Q: What does r2SCAN+rVV10 give for a freestanding corundum-type Ga2O3 (α phase, R-3c) nanosheet with (10-10) faces and a thickness of 10 cation layers (indexed on a 5.0 × 5.0 × 13.4 Å cell, with 7 H2O taken up on each face per 67 Å² cell) (remark: not checked against measurements; some molecules are loosely bound and turn easily; sensitive to the arrangement of H)?
A: The average Bader charge on the cations of cation plane 7, counting from the surface of higher vacuum energy is 1.98 e, the average Bader charge on the cations of cation plane 8, counting from the surface of higher vacuum energy is 1.97 e, the average Bader charge on the cations of cation plane 9, counting from the surface of higher vacuum energy is 1.98 e and the average Bader charge on the cations of cation plane 10, counting from the surface of higher vacuum energy is 1.98 e.